Simulation summary

In the lab, GeO2 (P42/mnm) shows a formation enthalpy of -580 kJ/mol (α, tetragonal). We ran WC on rutile GeO2 (remark: doubtful: it includes the strain energy of another functional's geometry) and found that its heat of formation is -1.71 eV atom⁻¹.
When a (11-20)-oriented surface of Zn3Hg2S4Se in R3m (4.0 Å thick film) is calculated with PBEsol+D3, the ionization energy is 5.89 eV.
When the (010) surface of PtNiSi2 in Pmc21 (17.6 Å film) is calculated with r2SCAN+SOC, the work function φ is 4.74 eV.
When the (11-20) surface of Ga4P2AsSb in R3m (8.0 Å film) is calculated with DFT-PBEsol, the average distance from each atom to its closest neighbor is 2.399 Å, the z_max − z_min of the slab's atomic positions is 7.282 Å and the smallest interatomic separation is 2.321 Å.
When ZnMgSi2O6 in I222 is calculated with r2SCAN+D3(BJ)-ATM, the heat of formation is -2.74 eV atom⁻¹.
As measured, BN (hexagonal, P63/mmc) has a band gap of 5.9 eV (monolayer, 298 K, approximate value). When a 2D slab of BN in Fmm2 (1-layer slab) is calculated with DFT (LDA), the calculated VBM–CBM gap is 4.60 eV.
When MoW3Se6Te2 in P-6m2 is calculated with DFT-HSE06, the calculated widest gap in the density of states around E_F is 0.610 eV and the calculated energy gap between occupied and unoccupied states is 0.610 eV.
We ran DFT-PBE on Al substituting for Zn in ZnMnS2 in Cm (sublattice concentration 1/8) and found that its substitutional energy is 0.23 eV.
We ran DFT-PBEsol on a (1 0 1)-oriented surface of BiLaOSe2 in P4/nmm (7.9 Å thick film) and found that its ionization energy is 4.24 eV.
We ran LDA+U on a (1 0 0)-oriented surface of O'3-NiNaO2 (10.0 Å thick film) (remark: doubtful: it includes the strain energy of another functional's geometry) and found that its γ_surf is 1.38 J/m2.
When a neutral Sn monovacancy in Si2GeSn in P3m1 (vs. pure elements, 36 atoms/cell) is calculated with optB88-vdW (remark: doubtful: it includes the strain energy of another functional's geometry), the E_form is 1.76 eV.
When TaMoN2 in P-3m1 is calculated with SevenNet-l3i5 (machine-learned potential) (remark: without LO-TO splitting), the highest-frequency Γ mode without LO–TO splitting is 368 cm-1.
When As substituting for Te (3-fold site) in SnReS2Te2 in Imm2 (As doping level: 8.33%) is calculated with DFT-PBE, the mean density of states in a window of roughly ±0.4 eV centred on E_F is 0.363 states/eV per atom.
We ran DFT (LDA) on gray As and found that its mean density of states in a window of roughly ±0.4 eV centred on E_F is 0.138 states/eV per atom.
We ran DFT-PBE on a (1 0 0)-oriented surface of tetragonal ZrO2 (3.6 Å thick film) and found that its average distance from each atom to its closest neighbor is 1.994 Å, its z_max − z_min of the slab's atomic positions is 1.891 Å and its smallest interatomic separation is 1.994 Å.
When TiHfSi4 in F222 is calculated with MACE-MPA-0 (machine-learned potential), the isotropic shear modulus μ (Hill approximation) is 94.66 GPa and the Hill Young's modulus E_H is 235.6 GPa.
Experiment gives SnSe (Pnma) a work function of 3.9 eV. When a (1 1 0)-oriented surface of rock-salt SnSe (19.2 Å thick film) is calculated with DFT-HSE06 (remark: doubtful: the step to a band edge, which was taken from another method's bands, may not hold here), the work function φ is 4.29 eV.
When the (11-20) surface of InAlCTe in R3m (7.7 Å film) is calculated with DFT (LDA), the CBM depth below vacuum is 3.94 eV.
We ran r2SCAN+rVV10 on CuMgClBr3 in Cm and found that its magnetization M is 0.17 μB per atom.
When In2AlNAs2 in Imm2 is calculated with DFT-PBE, the a is 3.849 Å, the b-axis lattice constant is 4.093 Å, the unit-cell edge length c is 16.66 Å, the crystal density is 5.321 g/cm³, the average distance from each atom to its closest neighbor is 2.352 Å and the smallest interatomic separation is 2.060 Å.
We ran optB88-vdW on neutral B in an interstitial position in NbTaN2 in P-3m1 (32-atom simulation cell) and found that its mean density of states in a window of roughly ±0.4 eV centred on E_F is 0.205 states/eV per atom.
We ran DFT-PBEsol on a (0 1 0)-oriented surface of alumotantite (TaAlO4) (17.1 Å thick film) and found that its CBM depth below vacuum is 3.83 eV.
When Si7C in P-43m is calculated with DFT-PBEsol, the atomic volume is 17.4 Å3/atom.
When a (1 0 0)-oriented surface of CuCo2 in I4/mmm (3.8 Å thick film) is calculated with DFT-PBE, the mean density of states in a window of roughly ±0.2 eV centred on E_F is 1.182 states/eV per atom, the spin polarization ratio near the Fermi energy is -72.11 % and the largest local magnetic moment (spin contribution) is 1.907 μ_B.
Experimentally, NbN (phase not stated) has a work function of 3.92 eV. We ran DFT-PBE on a (11-20)-oriented surface of WC-type NbN (8.8 Å thick film) and found that its work function φ is 4.07 eV.
We ran LDA (VWN) on a (1 1 0)-oriented surface of gamma-AlTi in P4/mmm (6.0 Å thick film) (remark: doubtful: it includes the strain energy of another functional's geometry) and found that its γ_surf is 1.98 J/m2.
We ran DFT (LDA) on Pd substituting for Ir in Ga2IrLi in I4/mmm (12.5% Pd doping, +1.5% biaxial strain in the (001) plane) and found that its mean density of states in a window of roughly ±0.4 eV centred on E_F is 0.377 states/eV per atom.
When a (0001)-oriented surface of TaGeSi in P3_212 (11.1 Å thick film) is calculated with DFT-PBE (remark: doubtful: it includes the strain energy of another functional's geometry), the γ_surf is 1.97 J/m2.
We ran r2SCAN+SOC on MoWGe2Si2 in Amm2 and found that its mean density of states in a window of roughly ±0.2 eV centred on E_F is 0.108 states/eV per atom.
When a 2D slab of Al2TeSe in R3m (2-layer stack) is calculated with DFT (LDA), the cleavage energy is 0.15 J/m2.
When Al substituting for Sn in SnMg2PCl3 in P4/mmm (sublattice concentration 1/4) is calculated with DFT-PBE, the mean density of states in a window of roughly ±0.4 eV centred on E_F is 0.145 states/eV per atom.
We ran CHGNet 0.3.0 (machine-learned potential) on the (110) surface of NbRu2Al in P4/mmm (4.3 Å film) and found that its γ_surf is 1.29 J/m2.